Q: What does r²SCAN shifted to the HSE06 gap give for Ag₃BeF₅ in I4/mcm, #140?
A: The calculated onset above band gap is 1.01 eV, the onset of direct absorption at 10 per μm is 5.49 eV, the direct absorption at 589 nm is 0.00 per μm and the efficiency of an ideal solar cell 0.5 μm thick by direct absorption is 3.0 %.

Q: What does r²SCAN+U shifted to the HSE06 gap give for Ba₄FeRe₂O₁₂ in C2/m, #12?
A: The calculated onset above band gap is 0.17 eV, the onset of direct absorption at 10 per μm is 1.47 eV, the direct absorption at 589 nm is 1.5 per μm and the efficiency of an ideal solar cell 0.5 μm thick by direct absorption is 23.3 %.

Task: estimate the r²SCAN shifted to the HSE06 gap result for In2SnMoO8 in Cmmm.
Answer: calculated onset above band gap 0.81 eV, onset of direct absorption at 10 per μm 3.64 eV, direct absorption at 589 nm 0.00 per μm and efficiency of an ideal solar cell 0.5 μm thick by direct absorption 3.1 %

Task: estimate the r²SCAN+rVV10 shifted to the HSE06 gap result for CsCuPaSe₃ in Cmcm, #63.
Answer: calculated onset above band gap 0.08 eV, onset of direct absorption at 10 per μm 3.74 eV, direct absorption at 589 nm 0.00 per μm and efficiency of an ideal solar cell 0.5 μm thick by direct absorption 15.6 %

Q: What does r²SCAN shifted to the HSE06 gap give for K₃Li₂RuF₉ in P3̄m1, #164?
A: The calculated onset above band gap is 0.03 eV, the onset of direct absorption at 10 per μm is 4.68 eV, the direct absorption at 589 nm is 0.00 per μm and the efficiency of an ideal solar cell 0.5 μm thick by direct absorption is 2.9 %.

Q: What does r²SCAN shifted to the HSE06 gap give for K₂SeBr₂F₄ in I4/mmm, #139?
A: The calculated onset above band gap is 0.03 eV, the onset of direct absorption at 10 per μm is 2.64 eV, the direct absorption at 589 nm is 0.00 per μm and the efficiency of an ideal solar cell 0.5 μm thick by direct absorption is 9.8 %.

Q: What does r²SCAN shifted to the HSE06 gap give for Cu₃VTe₂Se₂ in Cmm2, #35?
A: The calculated onset above band gap is 0.54 eV, the onset of direct absorption at 10 per μm is 1.96 eV, the direct absorption at 589 nm is 29 per μm and the efficiency of an ideal solar cell 0.5 μm thick by direct absorption is 18.0 %.

Task: estimate the r²SCAN shifted to the HSE06 gap+SOC result for RaPoI in Immm, #71.
Answer: calculated onset above band gap 0.90 eV, onset of direct absorption at 10 per μm 1.72 eV and efficiency of an ideal solar cell 0.5 μm thick by direct absorption 9.3 %

Q: What does r²SCAN shifted to the HSE06 gap+SOC give for BaSrMgBi₂ in Cmc2₁, #36?
A: The calculated onset above band gap is 0.22 eV, the onset of direct absorption at 10 per μm is 1.59 eV, the direct absorption at 589 nm is 29 per μm and the efficiency of an ideal solar cell 0.5 μm thick by direct absorption is 7.4 %.

Q: What does r²SCAN shifted to the HSE06 gap+SOC give for Pb4SeCl6 in Cm?
A: The calculated onset above band gap is 0.13 eV, the onset of direct absorption at 10 per μm is 3.07 eV, the direct absorption at 589 nm is 0.00 per μm and the efficiency of an ideal solar cell 0.5 μm thick by direct absorption is 12.0 %.

Q: What does r²SCAN shifted to the HSE06 gap give for CaGeIrO₆ in P3̄1c, #163?
A: The calculated onset above band gap is 0.18 eV, the onset of direct absorption at 10 per μm is 2.14 eV, the direct absorption at 589 nm is 5.5 per μm and the efficiency of an ideal solar cell 0.5 μm thick by direct absorption is 22.2 %.

Q: What does r²SCAN+rVV10 shifted to the HSE06 gap give for Rb₃La₃ZrSe₈ in R3̄m, #166?
A: The calculated onset above band gap is 0.27 eV, the onset of direct absorption at 10 per μm is 2.99 eV, the direct absorption at 589 nm is 0.00 per μm and the efficiency of an ideal solar cell 0.5 μm thick by direct absorption is 8.8 %.